{"formula": "wurtzite AlN", "sg": "P63mc", "case": "Ir on Al's site, charge -2, spin 1, about C3v symmetry, nucleus: Al with 4 N at 1.83 to 1.93 Å, 3.09 Å from the atom with the most spin, mean of 6 alike", "xc": "HSE06", "remark": "the isotropic part lacks core polarization", "smallest-magnitude principal value of the ²⁷Al hyperfine tensor [MHz]": -1.32, "intermediate-magnitude principal component of A(²⁷Al) [MHz]": -3.13, "principal ²⁷Al hyperfine coupling of largest magnitude [MHz]": -3.45}